First-principles data

formula, system, functional, remark, result
"ZrO2 (polar orthorhombic, No. 29) doped with Nb on 3.12% of cation sites and N on 1.56% of anion sites", "no applied stress, one SQS realization with cell contents Zr31NbO63N", DFT-PBEsol, -, "tr(ε^S)/3 (static, relative) 27.0; static dielectric constant for E ∥ a (long axis), clamped cell 22.8; static dielectric constant along b at fixed strain 29.6; εc at fixed strain (static, polar axis) 28.5"
tetragonal polymorph of ZrO2 (P42/nmc) with 12.5% of its cation sites taken by Ga and 12.5% by Nb, "no applied stress, one SQS realization with cell contents Zr24Ga4Nb4O64", DFT (r2SCAN), "the same calculation in r2SCAN+rVV10 missed its lab check; the tetragonal cell is distorted, and is tetragonal only on average; the cell is held, and may deform if free; linear only in small fields", "tr(ε^S)/3 (static, relative) 50.4; minimum principal value of the static relative permittivity tensor at fixed strain 19.0; median principal value of the static relative permittivity tensor, constant strain 58.3; largest principal static relative permittivity ε^S 73.8"
tetragonal polymorph of HfO2 (P42/nmc) with 12.5% of its cation sites taken by Lu and 12.5% by Ta, "no applied stress, one SQS realization with cell contents Hf24Lu4Ta4O64", hybrid DFT (HSE06), "the same calculation in r2SCAN+rVV10 missed its lab check; the tetragonal cell is distorted, and is tetragonal only on average", "tr(ε^S)/3 (static, relative) 46.1; minimum principal value of the static relative permittivity tensor at fixed strain 22.3; median principal value of the static relative permittivity tensor, constant strain 45.2; largest principal static relative permittivity ε^S 70.8"
rutile TiO2 with 1 Al for Ti and 1 interstitial H in 8 formula units, "lowest arrangement found, (001) film at 0% biaxial strain, space group P1, the ideal rutile cell's axes a ≤ b, single domain at 0 K and fixed strain", DFT (LDA), the same calculation in r2SCAN+rVV10 missed its lab check; undoped rutile TiO2 comes out much too soft, average static dielectric constant 118; static dielectric constant perpendicular to the film 123; εa(0) 99.9; static permittivity in the b direction 130; c-axis static κ 123
tetragonal polymorph of HfO2 (P42/nmc) with 6.25% of its cation sites taken by Y and 6.25% by Nb, "lattice-matched to the polar phase's (001) plane under -2% biaxial strain, own minimum-energy orientation, cation disorder from a single Hf28Y2Nb2O64 SQS", DFT (r2SCAN), "the same calculation in r2SCAN+rVV10 missed its lab check; the tetragonal cell is distorted, and is tetragonal only on average", "tr(ε^S)/3 (static, relative) 37.2; zero-frequency relative permittivity along the film normal at constant strain, with the tetrad axis parallel to the normal 18.8; minimum principal value of the static relative permittivity tensor at fixed strain 18.6; median principal value of the static relative permittivity tensor, constant strain 33.0; largest principal static relative permittivity ε^S 59.9"
"Lu/Nb co-substituted Pca2₁ Hf0.5Zr0.5O2 (Lu on 12.5% of cation sites, Nb on 12.5% of cation sites)", "no applied stress, one SQS realization with cell contents Hf12Zr12Lu4Nb4O64", hybrid DFT (HSE06), -, "tr(ε^S)/3 (static, relative) 25.0; static dielectric constant for E ∥ a (long axis), clamped cell 21.2; static dielectric constant along b at fixed strain 27.2; εc at fixed strain (static, polar axis) 26.6"
"titanium-doped ZrO2, monoclinic P21/c polymorph, 6.25% cation-site doping", "no applied stress, one SQS realization with cell contents Zr30Ti2O64", DFT (r2SCAN), -, "tr(ε^S)/3 (static, relative) 21.4; minimum principal value of the static relative permittivity tensor at fixed strain 17.1; median principal value of the static relative permittivity tensor, constant strain 22.4; largest principal static relative permittivity ε^S 24.8"
"nickel-doped HfO2, monoclinic P21/c polymorph, 9.38% cation-site substitution, 4.69% of O sites vacant as compensation", "no applied stress, one SQS realization with cell contents Hf29Ni3O61", DFT (r2SCAN), an electronic state is unsure, "tr(ε^S)/3 (static, relative) 16.8; minimum principal value of the static relative permittivity tensor at fixed strain 14.7; median principal value of the static relative permittivity tensor, constant strain 17.5; largest principal static relative permittivity ε^S 18.1"